Computed values

* Ir8Cu (I4/mmm, No. 139): HSE12 theoretical band gap 0.00 eV
* Cs2VCl5Br (I4mm, No. 107): PET-OMat-S (machine-learned potential) lowest optical phonon at the zone centre (negative if imaginary) 37.16 cm⁻¹
* Zr2AlC MAX phase: DFT (r2SCAN) density of states within about 0.2 eV of the Fermi level 0.315 states/eV per atom, shear modulus (Hill average) 99.31 GPa, Young's modulus (Hill average) 237.8 GPa, elastic constant C11 275.2 GPa, elastic constant C12 64.44 GPa, elastic constant C13 65.16 GPa
* HgPbSe2 (P-4m2, No. 115): PET-OMat-S (machine-learned potential) volume 35.5 Å³/atom
* KSc2NbO6 (C2/m, No. 12): DFT (r2SCAN) (remark: doubtful) mean electron effective mass 1.55 m_e
* C10H24As2O4 (C2/m): rVV10 density 1.559 g/cm³, mean distance to the nearest neighbour 1.237 Å, lattice constant a 12.52 Å, lattice constant b 8.412 Å, lattice constant c 8.315 Å, β of the conventional cell 119.3 °
* CoNi5O8 (F-43m): DFT (r2SCAN) density 5.889 g/cm³, mean distance to the nearest neighbour 1.907 Å, lattice constant a 8.152 Å, mean distance from the O site to its 4 nearest neighbours 1.950 Å
* Ba4Ga (I4/m, No. 87): PET-OMAD-S (machine-learned potential) shear modulus (Hill average) 8.04 GPa, Young's modulus (Hill average) 19.28 GPa, elastic constant C11 15.28 GPa, elastic constant C12 7.86 GPa, elastic constant C13 5.27 GPa, elastic constant C33 31.72 GPa
* TaRuCo2 (P4/mmm, No. 123), [100] axis strained uniaxially by +1.2%: PET-OMAD-S (machine-learned potential) energy relative to the unstrained cell 1.266 meV/atom, uniaxial stress, positive in tension 2.663 GPa
* C8H14O6Se2 (P-1, No. 2), keeping the C8H14O6S2 lattice: B3LYP+SOC theoretical band gap 6.20 eV
* Sc4AlSeS2 (P2/m, No. 10): SevenNet-l3i5 (machine-learned potential) (remark: without LO-TO splitting) highest zone-center phonon frequency 324 cm-1
* Pb2AuO2I (R-3m, No. 166): MACE-MPA-0 (machine-learned potential) lowest optical phonon at the zone centre (negative if imaginary) 26.59 cm⁻¹